Crystal	Case	Functional	Remark	Vertical level above valence band of monoclinic ZrO2 (charge +1 to 0) [eV]	Relaxation energy after the vertical transition (charge +1 to 0) [eV]	Mass-weighted displacement ΔQ between the charge states (+1/0) [amu^½ Å]
O vacancy near the interface of monoclinic ZrO2(001) on amorphous SiO2	d = 4.9 Å from interface 1 into a-SiO2, local coordination 2 × Si	DFT-HSE06	one site in one model; a metastable level; this method missed its lab check; includes rebonding	3.65	2.40	4.1